* triclinic La2PtAuGe4 [P-1]: r2SCAN energy of mixing from LaPtGe2 and LaAuGe2 in the Cmcm structure -4.796 meV/atom